Simulation summary

At the r²SCAN level, La2 Mg17 (R3̄m) shows a calculated band gap of 0.0 eV.
According to HSE, K1 Ni1 Pa1 S3 (Cmcm) has a calculated band gap of 1.5 eV.
According to r²SCAN, Mg1 Pt4 Y2 Zn3 (P4̄m2) has a calculated band gap of 0.0 eV.
At the HSE level, AgBi(SO4)2 (R-3) shows a calculated band gap of 5.1 eV.